compound, space group, system, method, remark, result
GaSe₂, P-1, -, rVV10, -, cell volume per atom 26.4 Å3/atom
CaF2-type NiSi₂, -, biaxially strained by -0.75% in the (110) plane, HISS, without LO-TO splitting, highest Γ-point phonon frequency 359 cm-1